Q: What does DD-RSH-CAM give for CsKCa2As2 in P4mm?
A: The calculated minimum direct energy gap is 2.562 eV and the median optical transition energy E_med is 4.853 eV.

Task: estimate the r²SCAN+D3(BJ) result for CS2 in P42/mnm.
Answer: calculated minimum direct energy gap 3.164 eV

Q: What does LDA give for CsVN₂ in Fd-3m (uniaxial [110] strain of +1%, laterally clamped)?
A: The calculated minimum direct energy gap is 0.530 eV.

Q: What does r2SCAN give for ZnAl2O4 spinel in Fd-3m (+0.5% uniaxial strain along [110])?
A: The calculated minimum direct energy gap is 4.741 eV.

Q: What does Hartree-Fock give for SrNiSO₆ in P312 (ε_biax = +1% in the (0001) plane)?
A: The calculated minimum direct energy gap is 11.32 eV.

Q: What does HSE06 give for GaB₂As₃ in P6₃mc?
A: The calculated minimum direct energy gap is 0.928 eV.

Q: What does mBJ give for Ba₃Nb₂O₈ in R-3m (lattice fixed to that of Sr₃Nb₂O₈)?
A: The calculated minimum direct energy gap is 5.734 eV.

Q: What does RS-DDH give for Ca₂CdTe₃ in Immm (lattice fixed to that of Ca₂MgTe₃)?
A: The calculated minimum direct energy gap is 1.984 eV.

Task: estimate the WC result for ScInPbCl₆ in P312 (lattice fixed to that of ScInPbBr₆).
Answer: calculated minimum direct energy gap 3.258 eV

Q: What does DD-r²SCANH give for Ba₃SrNb₂O₉ in P-3m1?
A: The calculated minimum direct energy gap is 5.287 eV.

Q: What does DD-RSH-CAM give for C₇H₇NO₂S₄ in P2₁/c (at p = 1 GPa)?
A: The calculated minimum direct energy gap is 3.261 eV.

Q: What does HSE06 give for Cs₂CoSeSF in Cm (-1% strain applied along the [11-20] axis)?
A: The calculated minimum direct energy gap is 2.068 eV, the elastic strain energy is 0.576 meV per atom and the uniaxial stress σ (positive in tension) is -0.803 GPa.